wurtzite GaN (space group P63mc), Mn on Ga's site next to interstitial N, charge +1, spin 2, about Cs symmetry, nucleus: Mn with 5 N at 1.83 to 2.03 Å, part of the defect and with the most spin by HSE (remark: transition-metal guests' couplings missed their lab check; a state with opposed spins is lower; not HSE06's ground state; the orbital term is left out, and may be large) -> principal value of A(⁵⁵Mn) with the smallest absolute value -52.6 MHz, intermediate-magnitude principal value of the ⁵⁵Mn hyperfine tensor -61.5 MHz, strongest principal component of the manganese-55 hyperfine interaction -111 MHz, core-polarisation part of the ⁵⁵Mn Fermi contact term -193 MHz
m-ZrO2, manganese-for-zirconium substitution, charge -1, spin 2, about C1 symmetry, nucleus: Mn with 6 O at 1.89 to 2.28 Å, part of the defect and with the most spin by HSE (remark: transition-metal guests' couplings missed their lab check; the orbital term is left out, and may be large) -> principal value of A(⁵⁵Mn) with the smallest absolute value -66.2 MHz, intermediate-magnitude principal value of the ⁵⁵Mn hyperfine tensor -150 MHz, strongest principal component of the manganese-55 hyperfine interaction -165 MHz, core-polarisation part of the ⁵⁵Mn Fermi contact term -248 MHz